Computed values

At the PBEsol ΔSCF on r2SCAN+rVV10 geometries level, a C atom (in C8H24N4Ta; bonded to 3 H and N; one of 8 alike) of the adsorbed product of the step Ta(NMe2)5 → Ta(NMe2)4* + NMe2* on bare a-InGaZnO4 (adsorbed at a surface density of 0.86 × 10¹⁴ per cm²) (remark: not checked against measurements; one small patch, and a learned potential made the glass; the product may have lower forms) shows a core-level C 1s binding-energy shift (relative to C bonded to 3 H and N in gaseous Ta(NMe2)5) of 0.34 eV. According to r2SCAN on HSE06 geometries, the (N_O + V_Zn) complex in B4 ZnO (charge +1, spin 1, about C1 symmetry, nucleus: Zn with 3 O at 1.93 to 1.96 Å and 1 N at 2.19 Å, 2.19 Å from the atom with the most spin) (remark: the isotropic part lacks core polarization) has an a_iso(⁶⁷Zn) of 18.0 MHz and a Zn-67 anisotropic HFCC A_dip (A∥ = A_iso + 2A_dip) of 2.63 MHz.